First-principles data

crystal  space group  method  remark  result  experiment
NaN3  Pmmn  HSE06  -  energy of formation 0.01 eV/atom  NaN3 (R-3m): formation enthalpy 21 kJ/mol
tetragonal Cu₆TaVSe₈  P4̄m2, #115  r2SCAN  -  volume 22.2 Å³/atom  -
cubic Ca₃TlO  Pm3̄m, #221  r2SCAN  -  density 4.97 g/cm³; energy above competing phases 1 meV/atom; cohesive energy 3.79 eV/atom; states at Fermi level 0.48 per eV per atom  -
In2SiF6  Fm-3m  HSE06  without LO-TO splitting  top optical phonon 718 cm-1  -
monoclinic Na₄BiGaO₆  C2, #5  HSE06  -  energy of formation -1.52 eV/atom  -
orthorhombic PrOsIrB₂  Fdd2, #43  r2SCAN  -  density 11.92 g/cm³; energy above competing phases -37 meV/atom; states at Fermi level 0.22 per eV per atom  -
cubic Na₂PtIn  F4̄3m, #216  r2SCAN  -  volume 19.6 Å³/atom  -
tetragonal BaCdSb₂  I4/mmm, #139  r2SCAN+rVV10  -  volume 31.8 Å³/atom  -